Compound	Space group	Functional	Strongest infrared line [cm-1]	Strongest infrared line's intensity [km/mol]	Total infrared intensity [km/mol]	Highest polar longitudinal frequency [cm-1]
BaSrGa4O8	Imm2	r²SCAN	651	968	7560	819
monoclinic Mg$_{4}$MnO$_{5}$	#12	r2SCAN+U and HSE06	381	1364	6194	691
orthorhombic MgZr$_{2}$O$_{5}$	#63	r²SCAN	535	1579	8363	807
trigonal BiB$_{2}$O$_{4}$F	#145	r²SCAN	927	876	7785	1164
cubic NbVF$_{6}$	#225	r2SCAN+U and HSE06	539	2774	3091	654
rhombohedral YAsO$_{3}$	#160	r²SCAN	587	1997	3409	749
marcasite ruthenium diphosphide	-	r²SCAN	271	1128	2657	426
NASICON-type Na$_{4}$Zr$_{2}$Ge$_{3}$O$_{12}$	-	r²SCAN	729	4894	16808	950
monoclinic BaMnFeF$_{7}$	#14	r2SCAN+U and HSE06	474	361	2773	563
tetragonal RbReO$_{4}$ (rubidium perrhenate)	#88	r²SCAN	924	975	1745	970
monoclinic β-molybdic anhydride	-	r²SCAN	149	2691	8621	1016
hexagonal AuCN (gold monocyanide)	#183	r2SCAN+rVV10 and r2SCAN	2273	458	539	2290
trigonal CoBPO$_{4}$(OH)$_{2}$	#152	r2SCAN+U and HSE06	3540	984	8984	3719
MnTiTeO6	P-31c	r2SCAN+U and HSE06	319	2708	8624	753
Ca2PdO4	Pbam	r²SCAN	418	977	4560	625
half-Heusler ZrRuTe	-	r²SCAN	210	1470	1622	267
yttrium aluminum garnet (Y$_{3}$Al$_{5}$O$_{12}$)	-	r²SCAN	453	3048	15327	856
monoclinic Ba$_{3}$Sc$_{2}$Ge$_{4}$O$_{14}$	#5	r²SCAN	728	1259	16113	849
Na3RhH6	Pnma	r²SCAN	1488	2976	8744	2006
CsYbCl3	Pm-3m	r2SCAN+rVV10 and r2SCAN	251	309	578	274
Pb4Zr2Ta2O13	P1	r²SCAN	300	4102	31256	863
cubic TiMnPtAl	#216	r²SCAN	270	3068	4068	360
rhombohedral NdOF	R-3m	r²SCAN	388	607	1669	554
orthorhombic BaGe$_{2}$O$_{5}$ (barium digermanate)	#64	r²SCAN	335	571	5276	890
ScVO3	R-3	r2SCAN+U and HSE06	422	2042	5544	729
triclinic PrB$_{2}$O$_{4}$Cl	#2	r²SCAN	1394	2233	7105	1574
hexagonal CsNdO$_{2}$	#194	r²SCAN	202	2147	2929	456
monoclinic Mg$_{2}$Cd$_{2}$Te$_{3}$Se	#5	r2SCAN+rVV10 and r2SCAN	273	295	1603	294
BaCaTe4	P4/nbm	r2SCAN+rVV10 and r2SCAN	145	534	868	205
Tl3TaSe4	I-43m	r2SCAN+rVV10 and r2SCAN	60	472	1028	284
tetragonal InCrSbO$_{6}$	#102	r2SCAN+U and HSE06	430	3189	11271	785
monoclinic BaSn$_{2}$O$_{3}$	#5	r²SCAN	430	938	4028	695